Computed values

With r2SCAN+rVV10//rev-vdW-DF2, we obtain for the reaction Nb(N(CH3)2)2* → Nb(N(CH3)2)* + N(CH3)2* on Si-terminated NbSi2(10-12) (remark: the same calculation in rev-vdW-DF2 missed its lab check) an E_a from the adsorbed reactant of 0.65 eV.

Calculations on the reaction P (adatom) + Sb (top layer) → P (top layer) + Sb (adatom) (incorporation of an adatom) on clean Si(001)-(2×1) surface with Sb as the topmost atomic layer (2.36 nm² cell) with r2SCAN+rVV10 (remark: not checked against measurements; includes a rearrangement of the surface) yield an energy of incorporation, negative when favorable of -0.89 eV.

Calculations on an O atom (bonded to 1 In, 1 Ga and 1 Zn; 2.41 Å from the defect) at an O vacancy (charge +2; the missing O was bonded to 1 In, 1 Ga and 1 Zn; nearest metals In at 2.6 Å, Zn at 2.7 Å, Zn at 2.8 Å, Ga at 2.9 Å and In at 3.1 Å) in amorphous InGaZnO4 (cooled at 270 K/ps) with LAK on r2SCAN geometries (remark: such values missed their lab check; a learned potential made the glass; includes a lasting rearrangement of the glass) yield a ¹⁷O quadrupolar coupling constant C_Q of 4.77 MHz.

With r2SCAN, we obtain for the Σ67 (337)[1-10] symmetric tilt grain boundary in diamond-cubic Si (remark: from thin grains and few k-points, so it can be tenths of an eV off; a lower structure may exist; may depend on the cell's size) a position of the highest occupied level relative to the bulk valence band edge of -0.15 eV and a lowest empty level referenced to the bulk CBM of 0.02 eV.